formula & system & theory & remark & result \\
\hline
polar orthorhombic (Pca21) ZrO$_2$ with Sr on 6.25% of the cation sites and compensating vacancies on 3.12% of the O sites & epitaxial constraint: polar phase (001), biaxial strain -2%, orientation of lowest energy for this phase, 1 SQS, Zr$_{30}$Sr$_2$O$_{62}$ & r2SCAN+rVV10 & - & V per cation 34.25 Å3; mean in-plane stress (tensile positive) -1.4 GPa \\
12.5 cat% Al-doped polar orthorhombic ZrO$_2$ (Pca21) with charge-compensating vacancies on 3.12% of the oxygen sites and dopants sequentially filling neighboring cation layers perpendicular to the c axis & no applied stress or strain, modeled with a Zr$_{28}$Al$_4$O$_{62}$ cell & r2SCAN+rVV10 & the polar phase is strongly distorted & V per cation 33.36 Å3; mean polar shift of the anions from ideal fluorite positions 0.200 Å \\
polar orthorhombic (Pca21) Hf$_{0.5}$Zr$_{0.5}$O$_2$ with Sc on 12.5% of the cation sites and compensating vacancies on 3.12% of the O sites & film orientation (111), biaxial strain +2%, one Hf$_{14}$Zr$_{14}$Sc$_4$O$_{62}$ SQS, switching path: uniform, via Pbcm, oxygen through the cation planes & r2SCAN+rVV10 & the polar phase is strongly distorted & transition-state cell volume normalized per cation site 33.79 Å3; calculated band-gap energy (at the transition state) 4.00 eV \\
polar orthorhombic (Pca21) HfO2 with Sc on 12.5% of the cation sites and compensating vacancies on 3.12% of the O sites & (111) film at 0% biaxial strain, one quasi-random Hf28Sc4O62 cell, uniform polarization reversal with oxygen crossing the cation planes, through Pbcm & r2SCAN+rVV10 & - & transition-state cell volume normalized per cation site 32.52 Å3; calculated band-gap energy (at the transition state) 4.08 eV \\
polar orthorhombic (Pca21) ZrO2 with Zn on 3.12% of the cation sites and compensating vacancies on 1.56% of the O sites & (001) film at +2% biaxial strain, one quasi-random Zr31ZnO63 cell, uniform polarization reversal through the tetragonal structure & r2SCAN+rVV10 & the tetragonal structure is no minimum here, so the path may pass by others & transition-state cell volume normalized per cation site 34.91 Å3; calculated band-gap energy (at the transition state) 4.31 eV \\
tetragonal P42/nmc HfO$_2$ with La and V substituting 6.25% and 6.25% of the cations, respectively & 0 GPa, Hf$_{28}$La$_2$V$_2$O$_{64}$ quasirandom supercell, single configuration & r2SCAN+rVV10 & the tetragonal cell is distorted, and is tetragonal only on average & V per cation 33.75 Å3 \\
w-ZnS:Ca with Ca at 41.7% of cation sites & 0 GPa, Zn$_{28}$Ca$_{20}$S$_{48}$ quasirandom supercell, single configuration & r2SCAN+rVV10 & - & V per cation 45.93 Å3; c/a 1.471; ⟨u⟩ 0.4073 \\
w-ZnO:Ca with Ca at 25% of cation sites & (0001) thin film, in-plane biaxial strain -3%, one Zn$_{36}$Ca$_{12}$O$_{48}$ quasirandom supercell, homogeneous ferroelectric switching along the path through the planar h-BN-like configuration & r2SCAN+rVV10 & - & transition-state cell volume normalized per cation site 25.21 Å3; saddle-point c/a ratio 1.666; calculated band-gap energy (at the transition state) 1.71 eV \\
planar-constrained hexagonal h-GaN with 12.5% of the cations replaced by Be and 12.5% by Ti & 0 GPa, Ga$_{36}$Be$_6$Ti$_6$N$_{48}$ quasirandom supercell, single configuration & r2SCAN+rVV10 & - & V per cation 21.55 Å3; c/a 1.433 \\
polar orthorhombic (Pca21) HfO$_2$ with Er on 6.25% of the cation sites and compensating vacancies on 1.56% of the O sites & film orientation (001), biaxial strain -2%, one Hf$_{30}$Er$_2$O$_{63}$ SQS, switching path: uniform, via Pbcm, oxygen through the cation planes & r2SCAN+rVV10 & 4f levels left out & transition-state cell volume normalized per cation site 32.34 Å3; calculated band-gap energy (at the transition state) 3.45 eV \\
wurtzite BeO with Zn on 41.7% of the cation sites & stress-free, one quasi-random Be28Zn20O48 cell, lowest unconstrained path found for polarization reversal in 48 formula units & r2SCAN+rVV10 & - & transition-state cell volume normalized per cation site 17.68 Å3; saddle-point c/a ratio 1.649; calculated band-gap energy (at the transition state) 3.22 eV \\
polar orthorhombic (Pca21) HfO$_2$ with Lu on 6.25% of the cation sites and compensating vacancies on 1.56% of the O sites & film orientation (111), biaxial strain +2%, one Hf$_{30}$Lu$_2$O$_{63}$ SQS, switching path: uniform, via Pbcm, oxygen through the cation planes & r2SCAN+rVV10 & - & transition-state cell volume normalized per cation site 33.56 Å3; calculated band-gap energy (at the transition state) 3.84 eV \\